Calculated properties

We ran rev-vdW-DF2//r²SCAN+rVV10 on the reaction Cl(g) → Cl(surface) on NiAl(110) + 13.0 Cl/nm² (adsorbed on the bare surface) (0.92 nm² cell) (remark: r2SCAN+rVV10 missed its lab check; a rebuilt layer, which a real surface needn't reach) and found that its mean energy change of the reaction on going from zero to this coverage is -3.30 eV.

When gas-phase fragmentation of the ReO2(NH2)⁻ anion to O⁻ and neutral ReO(NH2) is calculated with ωB97M-V//ωB97X-D3(BJ) (remark: not checked against measurements), the reaction energy for dissociation at 0 K is 7.20 eV.

We ran DD-PBE0 on HSE06 geometries on an O self-interstitial (O_i) in wurtzite zinc(II) oxide (P63mc, No. 186) (charge +1, spin 1/2, about C1 symmetry, nucleus: Zn with 4 O at 1.97 to 1.98 Å, 2.92 Å from the atom with the most spin) and found that its C_Q(⁶⁷Zn) is -2.09 MHz and its ∫(ρ↑ − ρ↓) dV over the atom's Voronoi cell is 0.000 electrons.

When Ta on Au's site in Au (Fm-3m) is calculated with DFT-PBEsol (remark: this method missed its lab check), the relaxation volume is 0.6 Å³, the strain derivative of the formation energy under tensile biaxial strain in the (111) plane is -4 meV/% and the strain coefficient of the formation energy for uniaxial stress along [100], tension positive is 0 meV/%.

We ran PBEsol ΔSCF on r²SCAN+rVV10 geometries on a surface Cu atom (bonded to 9 Cu, and to As of the adsorbate; level with the adsorbate-free surface's top heavy atom; one of 3 alike) beside reacted AsCl3 (split into As (on Cu) and 3 × Cl (on Cu)) on bare Cu(111) (coverage 1.14 per nm²) (remark: its lab check passed, but had no case like this; other products may be lower) and found that its binding energy E_b of the copper 2p3/2 level with respect to the Fermi energy after calibration to one experimental line is 932.93 eV and its E_B(Cu 2p3/2) − E_B(substrate Cu 2p3/2) is 0.12 eV.

We ran DFT-PBEsol on layered perovskite Sr4Ti3O10 (Ruddlesden-Popper type) with Ca occupying 4 of the Sr sites in every 2 formula units (lowest arrangement found, stress-free, space group Aea2, the ideal Ruddlesden-Popper cell's axes a ≤ b, single domain at 0 K and fixed strain) (remark: the same calculation in r2SCAN+rVV10 missed its lab check; the Ruddlesden-Popper cell can't hold tilts that may lower it; the cell is polar, so this may be a frozen ferroelectric's response) and found that its minimum eigenvalue of the total (electronic + ionic) dielectric tensor is 38.7, its principal static dielectric constant ε_2 (ε_1 ≤ ε_2 ≤ ε_3) is 115 and its static dielectric constant κ along the highest-permittivity principal axis is 140.

We ran r²SCAN+rVV10 on Zr(NMe2)4 adsorbed on Si(100)-(2×1), with one F on each dimer atom (coverage 0.85 per nm², intact) (remark: at best metastable, as a reacted form is lower in r2SCAN+rVV10) and found that its shortest interfacial Zr-F bond, adsorbate Zr to substrate F is 2.27 Å, its shortest interfacial N-Si bond, adsorbate N to substrate Si is 1.83 Å, its largest Zr-N bond length change, adsorbed minus free molecule is 0.365 Å, its largest C-N bond length change, adsorbed minus free molecule is 0.035 Å and its largest C-H bond length change, adsorbed minus free molecule is -0.014 Å.

When oxygen vacancy in amorphous indium–gallium–zinc oxide (In:Ga:Zn atomic ratio 3:1:1) (mean over samples, Fermi level at the conduction band minimum, against ½O2) is calculated with HISS (remark: a learned potential made the glass; not checked against measurements), the E_f + E_m (lowest formation energy, long-range migration barrier), q = +2 is 4.08 eV.

When random substitution of nitrogen by carbon in TaN (tantalum mononitride) (Fm-3m, No. 225) (5.8 per 100 lattice sites, or 12% of the N sites) is calculated with LDA on PBEsol geometries (remark: the perfect host distorts too), the density of states at the Fermi level is 0.32 states/(eV atom).

When gaseous SrCl (name: strontium monochloride) is calculated with ωB97M-V without VV10//ωB97X-D3(BJ) (remark: not checked against measurements), the average static electronic dipole polarizability is 24.1 Å³.

When wurtzite ZnO with Be on 25% of the cation sites ((0001) film at +2% biaxial strain, one quasi-random Zn36Be12O48 cell, single domain) is calculated with r²SCAN+rVV10 (remark: this method missed its lab check), the clamped-film piezoelectric coefficient d33,f along the film normal is 7.06 pm/V.

We ran HSE06 on r²SCAN geometries on an O atom (bonded to 1 In, 1 Ga and 1 Zn; 2.96 Å from the defect) at interstitial H (charge -1; as H on metal; nearest metals Zn at 1.7 Å, In at 1.9 Å, Ga at 3.1 Å, Ga at 3.4 Å and Zn at 3.4 Å) in amorphous InGaZnO4 with a low mass density of 5.53 g cm⁻³ (remark: such values missed their lab check; a learned potential made the glass; usually not the lowest form at this charge) and found that its C_Q (e²qQ/h) of ¹⁷O is 5.51 MHz.